First-principles data

Task: estimate the vdW-DF-cx result for tetragonal Y2Ni3InGe4 in P-4m2 (remark: doubtful: it includes the strain energy of another functional's geometry).
Answer: formation energy -0.59 eV/atom

Q: What does TM give for MnBO3 in R-3c?
A: The formation energy is -2.08 eV/atom.

Q: What does HSE06 hybrid DFT give for tetragonal Zr2Ge in P4/nmm (remark: doubtful: it includes the strain energy of another functional's geometry)?
A: The formation energy is -0.74 eV/atom.

Q: What does r2SCAN meta-GGA give for Pb4Sn2Se5Te in P3m1 (remark: doubtful: it includes the strain energy of another functional's geometry)?
A: The formation energy is -0.54 eV/atom.

Q: What does DFT (PBEsol) give for hexagonal Ge2Si in P-62m?
A: The formation energy is 0.32 eV/atom.

Q: What does r2SCAN+rVV10 give for cubic WSnO4 (remark: doubtful: it includes the strain energy of another functional's geometry)?
A: The formation energy is -2.01 eV/atom.
In experiments on WSnO4 (phase not stated), the formation enthalpy is -1163 kJ/mol (298 K).

Q: What does PBEsol+D3 give for tetragonal BaAgSn6 in P4/mmm (remark: doubtful: it includes the strain energy of another functional's geometry)?
A: The formation energy is -0.20 eV/atom.

Task: estimate the r2SCAN meta-GGA result for tetragonal Zr3Fe2Au in P4/mmm (remark: doubtful: it includes the strain energy of another functional's geometry).
Answer: formation energy -0.16 eV/atom

Q: What does SevenNet-0 (machine-learned potential) give for trigonal PbZn2SeTe2 in P3m1?
A: The formation energy is -0.46 eV/atom.

Q: What does DFT (PBEsol) give for LuCu6O8 in Fm-3m?
A: The formation energy is -1.10 eV/atom.

Task: estimate the MS2 result for orthorhombic VCu3 in Pmmn (remark: doubtful: it includes the strain energy of another functional's geometry).
Answer: formation energy 0.13 eV/atom

Task: estimate the SevenNet-0 (machine-learned potential) result for tetragonal Ti4IrAu in P4/mmm.
Answer: formation energy -0.59 eV/atom